DFT results

DFT-r2SCAN gives I incorporated on the Te sublattice (site 1 of 3) in a sheet of Ta$_2$Te$_3$ (1 of 18 replaced) a substitution energy of 0.4 eV.
DFT-r2SCAN gives NaHf$_2$VF$_{11}$ in C2/m a lattice constant a of 9.147 Å, a lattice constant b of 6.744 Å and a lattice constant c of 7.749 Å.